According to DFT (r2SCAN), TiTc [Pm-3m] has a density of 8.20 g/cm³, an energy above competing phases of -48 meV/atom, a cohesive energy of 6.00 eV/atom and a states at Fermi level of 0.79 per eV per atom.

At the r2SCAN+rVV10 level, YbAu3 [Pmmn] shows a density of 16.53 g/cm³, an energy above competing phases of -23 meV/atom, a cohesive energy of 4.10 eV/atom and a states at Fermi level of 1.22 per eV per atom.

At the DFT (r2SCAN) level, Y3Ni4P4 [Immm] shows a density of 6.28 g/cm³, an energy above competing phases of 126 meV/atom, a cohesive energy of 5.17 eV/atom and a states at Fermi level of 0.32 per eV per atom.

According to r2SCAN0, Ba23Sr8PdO32 [Pmmm] (non-spin-polarized) has a density of 5.87 g/cm³.

At the r2SCANh level, Mg8Zn7PbSi16As32 [I-4] (non-spin-polarized) shows a density of 4.23 g/cm³.

According to DFT (r2SCAN), DyCu4Ag [F-43m] has a density of 9.87 g/cm³, an energy above competing phases of -43 meV/atom and a states at Fermi level of 0.55 per eV per atom.

At the DFT (r2SCAN) level, NaBeAs [P4/nmm] shows a density of 3.45 g/cm³, an energy above competing phases of 24 meV/atom and a cohesive energy of 3.10 eV/atom. Experimentally, NaBeAs (Ni2In type, P63/mmc) has a density of 3.16 g/cm³ (directly measured density).

At the r2SCAN+rVV10 level, La2NiS [Cmcm] shows a density of 6.27 g/cm³, an energy above competing phases of 52 meV/atom, a cohesive energy of 5.42 eV/atom and a states at Fermi level of 0.70 per eV per atom.

According to r2SCAN+rVV10, Cs8Cu16PtV7Se32 [P1] has a density of 5.18 g/cm³, an energy above competing phases of 35 meV/atom and a cohesive energy of 3.90 eV/atom.

At the DFT (r2SCAN) level, PrRhGe [Pnma] shows a density of 8.62 g/cm³, an energy above competing phases of 28 meV/atom and a states at Fermi level of 0.68 per eV per atom.

According to DFT (r2SCAN), InSbO4 (indium antimonate) [P21/c] (non-spin-polarized) has a density of 6.81 g/cm³ and a cohesive energy of 4.44 eV/atom. When InSbO4 (monoclinic) is measured, the density is 6.89 g/cm³.

According to DFT (r2SCAN), half-Heusler HfIrSb has a density of 13.09 g/cm³, an energy above competing phases of -280 meV/atom and a cohesive energy of 6.39 eV/atom.

According to DFT (r2SCAN), PbAl2O4 (lead aluminate) [Ama2] has a density of 5.42 g/cm³, an energy above competing phases of 5 meV/atom and a cohesive energy of 5.76 eV/atom. As measured, PbAl2O4 (P21) has a density of 5640 kg/m³.

At the r2SCAN+rVV10 level, ZnMo2Re2S8 [Imm2] shows a density of 6.57 g/cm³, an energy above competing phases of -6 meV/atom and a cohesive energy of 5.03 eV/atom.

At the r2SCAN+rVV10 level, Mg2Cd2Te3Se [Cm] shows a density of 4.76 g/cm³, an energy above competing phases of 34 meV/atom and a cohesive energy of 2.91 eV/atom.

According to DFT (r2SCAN), ZrTi3N [Cm] has a density of 5.25 g/cm³, an energy above competing phases of 80 meV/atom, a cohesive energy of 5.71 eV/atom and a states at Fermi level of 0.81 per eV per atom.

According to r2SCAN+rVV10, NaSbTe2 [R-3m] has a density of 5.36 g/cm³, an energy above competing phases of -30 meV/atom and a cohesive energy of 2.77 eV/atom. As measured, NaSbTe2 (cubic, Fm-3m) has a density of 5.24 g/cm³ (calculated from lattice parameters; quenched, metastable).

At the DFT (r2SCAN) level, Ba3Co8Rh2O17 [R-3m] shows a density of 6.64 g/cm³, an energy above competing phases of 53 meV/atom, a cohesive energy of 5.02 eV/atom and a states at Fermi level of 0.22 per eV per atom.

At the DFT (r2SCAN) level, InNbO3 [R3m] shows a density of 6.19 g/cm³, an energy above competing phases of 179 meV/atom and a cohesive energy of 5.63 eV/atom.

At the DFT (r2SCAN) level, BaAgZn [P-6m2] shows a density of 5.93 g/cm³, an energy above competing phases of 19 meV/atom, a cohesive energy of 2.37 eV/atom and a states at Fermi level of 0.68 per eV per atom.

At the DFT (r2SCAN) level, Er2GaAl3 [R-3m] shows a density of 6.95 g/cm³, an energy above competing phases of 17 meV/atom and a states at Fermi level of 0.53 per eV per atom.

At the DFT (r2SCAN) level, Cr3N2 [R-3c] shows a density of 6.21 g/cm³, an energy above competing phases of 233 meV/atom, a cohesive energy of 4.46 eV/atom and a states at Fermi level of 0.36 per eV per atom.

According to DFT (r2SCAN), HfZrO4 (HZO) [P21/c] has a density of 7.27 g/cm³, an energy above competing phases of 54 meV/atom and a cohesive energy of 7.63 eV/atom.

According to DFT (r2SCAN), MgHg4Te5 [I-4m2] has a density of 6.94 g/cm³, an energy above competing phases of 6 meV/atom and a cohesive energy of 1.85 eV/atom.

At the DFT (r2SCAN) level, ScZrN2 [R-3m] shows a density of 5.82 g/cm³, an energy above competing phases of 11 meV/atom, a cohesive energy of 6.92 eV/atom and a states at Fermi level of 0.24 per eV per atom.

According to DFT (r2SCAN), Ag2MnF6 [P-3m1] has a density of 5.80 g/cm³ and a cohesive energy of 3.65 eV/atom.

According to DFT (r2SCAN), CaSnO3 [R-3] has a density of 5.14 g/cm³, an energy above competing phases of 13 meV/atom and a cohesive energy of 5.26 eV/atom. Experimentally, CaSnO3 (perovskite type, Pnma) has a density of 5.572 g/cm³ (X-ray cell volume).

According to r2SCAN+U, BaYFeO4 [Pnma] has a density of 5.97 g/cm³ and an energy above competing phases of -19 meV/atom.

According to DFT (r2SCAN), Pd2Au7 [P-31m] has a density of 17.37 g/cm³, an energy above competing phases of 21 meV/atom, a cohesive energy of 3.64 eV/atom and a states at Fermi level of 0.31 per eV per atom.

According to DFT (r2SCAN), MgZn3Te4 [I-42m] has a density of 5.08 g/cm³, an energy above competing phases of 13 meV/atom and a cohesive energy of 2.58 eV/atom.

According to DFT (r2SCAN), Fe4Co5Ge [C2/m] has a density of 8.49 g/cm³, an energy above competing phases of 6 meV/atom, a cohesive energy of 4.82 eV/atom and a states at Fermi level of 0.24 per eV per atom.

At the DFT (r2SCAN) level, HfV2O7 (hafnium pyrovanadate) [Pa-3] shows a density of 3.73 g/cm³, an energy above competing phases of -43 meV/atom and a cohesive energy of 6.48 eV/atom.